Simulation summary

4H-SiC, (H_i + O_i) complex, 4H polytype, charge 0, spin 1/2, about C1 symmetry, nucleus: C with 4 Si at 1.87 to 1.90 Å, 4.57 Å from the atom with the most spin; DFT-HSE06 (remark: this charge is never the stable one); principal ¹³C hyperfine value (smallest in size): 22.7 MHz; principal ¹³C hyperfine value (middle in size): 22.8 MHz; principal ¹³C hyperfine value (largest in size): 26.3 MHz; core-polarization part of the isotropic ¹³C hyperfine coupling: -0.70 MHz
C (Fd-3m), Cu on C's site, charge +1, spin 1, about C3v symmetry, nucleus: C with 4 C at 1.52 to 1.55 Å, 3.92 Å from the atom with the most spin, mean of 6 alike; DFT-HSE06; principal ¹³C hyperfine value (smallest in size): 10.4 MHz; principal ¹³C hyperfine value (middle in size): 10.5 MHz; principal ¹³C hyperfine value (largest in size): 17.9 MHz; core-polarization part of the isotropic ¹³C hyperfine coupling: -2.33 MHz